[GGA-PBEsol] Ni5Ag3 (Cmmm, #65): magnetic moment per atom = 0.26 Bohr magnetons per atom
[SevenNet-l3i5 (machine-learned potential)] ordered ZnS0.8Se0.2 (R3m, #160): elastic stiffness coefficient c44 = 24.17 GPa, Poisson's ratio νH in the Hill approximation = 0.319, aggregate compressional wave velocity VP = 4.974 km/s, polycrystalline transverse sound velocity = 2.565 km/s, elastic-constant Debye temperature TD = 310.4 K
[SCAN+rVV10] Cs2RbTlCl4 (I4/mmm, #139), -1% uniaxial deformation along [001]: average volume per atom = 37.4 Å³ per atom
[GGA-PBEsol] Ta2Nb2VN5 (P3m1, #156): elastic stiffness coefficient c33 = 841.7 GPa, elastic stiffness coefficient c44 = 239.9 GPa, Poisson's ratio νH in the Hill approximation = 0.218, aggregate compressional wave velocity VP = 7.844 km/s, polycrystalline transverse sound velocity = 4.711 km/s, elastic-constant Debye temperature TD = 714.6 K
[LDA] Al2SnTe (I-42d, #122): elastic-constant Debye temperature TD = 267.8 K
[LAK] HfNbFe (Imma, #74): DOS within ~0.2 eV of EF = 0.740 states/eV per atom
[PBEsol+U] CaLaZnSbO6 (Cm) (remark: doubtful): hole eff. mass (directional harmonic avg.) = 2.036 m₀
[rev-vdW-DF2] BaCaPH (P63mc) (remark: without LO-TO splitting): maximum zone-center phonon frequency (no LO-TO splitting) = 899 1/cm